At the r²SCAN on HSE06 geometries level, F on the O site (FO) in theta-Al$_2$O$_3$ (charge 0, spin 1/2, on the O site with 3 Al at a mean 1.79 Å, about Cs symmetry, nucleus: Al with 6 O at 1.84 to 2.01 Å, 3.23 Å from the atom with the most spin, mean of 2 alike) (remark: this charge is never the stable one; the sign means little, as η is near 1) shows a ²⁷Al nuclear quadrupole coupling constant (NQCC) of 2.89 MHz.
According to DD-PBE0 on HSE06 geometries, B on the Al site (BAl) in wurtzite AlN (charge +1, spin 1/2, about Cs symmetry, nucleus: Al with 4 N at 1.86 to 1.88 Å, 1.88 Å from the atom with the most spin, mean of 2 alike) (remark: the sign means little, as η is near 1) has a ²⁷Al nuclear quadrupole coupling constant (NQCC) of -3.38 MHz.